Computed values

With PBEsol on HSE06 geometries, we obtain for the (K_i + Al_Si) complex in low quartz (SiO2) (charge +1, spin 1/2, about C1 symmetry, nucleus: K with 8 O at 2.42 to 3.09 Å, part of the defect, 3.24 Å from the atom with the most spin) (remark: HSE06, which gave the structure, may spread the hole too far; the isotropic part lacks core polarization) an A_iso(³⁹K) of -0.28 MHz and a b for ³⁹K (A∥ = a + 2b) of 0.05 MHz.